pyrite CuS<sub>2</sub>, (0 0 1) facet, 11.4 Å slab
functional: PET-OMat-S (machine-learned potential)
E<sub>surf</sub>: 0.15 J/m²

TiNbGe<sub>2</sub>Si<sub>2</sub> (F222, No. 22), (1 1 0) facet, 8.5 Å slab
functional: GGA-PBEsol
E<sub>surf</sub>: 2.31 J/m²

GeSiO<sub>4</sub> (P-42<sub>1</sub>m, No. 113), (1 0 0) facet, 8.6 Å slab
functional: MACE-MPA-0 (machine-learned potential)
E<sub>surf</sub>: 0.95 J/m²

TaW<sub>2</sub> (Fmmm, No. 69), (0 0 1) facet, 20.2 Å slab
functional: PET-MAD-S 1.6 (machine-learned potential)
E<sub>surf</sub>: 3.50 J/m²

L11 PtCu, (10-10) facet, 6.3 Å slab
functional: MACE-MPA-0 (machine-learned potential)
E<sub>surf</sub>: 1.73 J/m²

AgCd (P-6m2, No. 187), (11-20) facet, 10.5 Å slab
functional: GGA-PBE
remark: doubtful: it includes the strain energy of another functional's geometry
E<sub>surf</sub>: 0.64 J/m²

PdSe (P6<sub>3</sub>/mmc, No. 194), (11-20) facet, 7.6 Å slab
functional: GGA-PBEsol
E<sub>surf</sub>: 0.63 J/m²

TiW (Cmmm, No. 65), (0 1 0) facet, 13.7 Å slab
functional: PBE+rVV10L
remark: doubtful: it includes the strain energy of another functional's geometry
E<sub>surf</sub>: 2.74 J/m²

K<sub>4</sub>ZnP<sub>2</sub> (R-3m, No. 166), (11-20) facet, 11.2 Å slab
functional: r²SCAN
E<sub>surf</sub>: 0.33 J/m²

Mn<sub>2</sub>ZnAl (P4/mmm, No. 123), (1 1 0) facet, 5.7 Å slab
functional: GGA-PBEsol
E<sub>surf</sub>: 2.07 J/m²

Ti<sub>2</sub>MoAl (Fm-3m, No. 225), (1 1 0) facet, 8.9 Å slab
functional: PET-OMat-S (machine-learned potential)
E<sub>surf</sub>: 1.99 J/m²

In<sub>3</sub>Ga<sub>2</sub>P<sub>3</sub>As<sub>2</sub> (Imm2, No. 44), (1 0 0) facet, 4.1 Å slab
functional: GGA-PBE
E<sub>surf</sub>: 0.43 J/m²